Simulation summary

Crystal	Symmetry	System	Theory	Remark	Result	lab value
SnPtSe4	P-3m1, no. 164	[11-20] axis strained uniaxially by +1.5%	DFT (PBE)	-	D(E) averaged from about 0.2 eV below to about 0.2 eV above EF 0.178 states/eV per atom	-
CoIr2PdSi4	Pm, no. 6	P = 12 GPa	DFT (PBE)	-	D(E) averaged from about 0.2 eV below to about 0.2 eV above EF 0.260 states/eV per atom	-
hcp lithium	P63/mmc, no. 194	-	DFT (PBE)	-	D(E) averaged from about 0.2 eV below to about 0.2 eV above EF 0.490 states/eV per atom; Fermi-surface average of vF 7.863 10⁵ m/s	-
Zr2Al	I4/mcm, no. 140	-	DFT (PBEsol)	-	D(E) averaged from about 0.2 eV below to about 0.2 eV above EF 1.092 states/eV per atom	-
Ta4WC5	R-3m, no. 166	ε_biax = +1.5% in the (0001) plane	DFT (PBE)	-	D(E) averaged from about 0.2 eV below to about 0.2 eV above EF 0.360 states/eV per atom; strain energy Es 8.636 meV per atom; mean in-plane stress σ∥ (positive = tensile) 8.504 GPa	-
MnIrAl2	P4/mmm, no. 123	using the MnNiAl2 cell parameters	DFT (PBEsol)	-	D(E) averaged from about 0.2 eV below to about 0.2 eV above EF 0.507 states/eV per atom; Fermi-surface average of vF 4.443 10⁵ m/s; spin polarization ratio near the Fermi energy -67.73 %; largest local spin magnetic moment μ_spin 1.465 μ_B	-
BaSrDyNbO6	F-43m, no. 216	-	DFT (PBE)	-	D(E) averaged from about 0.2 eV below to about 0.2 eV above EF 0.755 states/eV per atom; spin polarization ratio near the Fermi energy -100 %; largest local spin magnetic moment μ_spin 4.824 μ_B	-
tetrataenite (NiFe)	-	ε_biax = -1.5% in the (001) plane	DFT (PBEsol)	-	D(E) averaged from about 0.2 eV below to about 0.2 eV above EF 0.635 states/eV per atom; Fermi-surface average of vF 4.621 10⁵ m/s; spin polarization ratio near the Fermi energy -23.59 %; largest local spin magnetic moment μ_spin 2.493 μ_B; strain energy Es 4.986 meV per atom; mean in-plane stress σ∥ (positive = tensile) -4.215 GPa	unstrained Fe0.5Ni0.5 (alloy, Fm-3m): ordered moment 2.6 μB (for Fe, neutron diffraction and magnetometry)
InLiO	P4/mmm, no. 123	-	DFT-LDA	-	D(E) averaged from about 0.2 eV below to about 0.2 eV above EF 0.154 states/eV per atom	-
Ca2TiMnBi4	P-4m2	-	r2SCAN meta-GGA	doubtful	D(E) averaged from about 0.2 eV below to about 0.2 eV above EF 0.469 states/eV per atom; spin polarization ratio near the Fermi energy -59.65 %; largest local spin magnetic moment μ_spin 3.947 μ_B	-
silicon carbide	P-6m2, no. 187	-	DFT (PBE)	-	D(E) averaged from about 0.2 eV below to about 0.2 eV above EF 0.290 states/eV per atom; Fermi-surface average of vF 10.66 10⁵ m/s	-
CsKFe4As4	Cmmm, no. 65	[100] axis strained uniaxially by -1.5%	DFT (PBE)	-	D(E) averaged from about 0.2 eV below to about 0.2 eV above EF 0.791 states/eV per atom; spin polarization ratio near the Fermi energy -63.57 %; largest local spin magnetic moment μ_spin 0.960 μ_B; strain energy Es 1.224 meV per atom; σ (uniaxial, tension positive) -1.174 GPa	-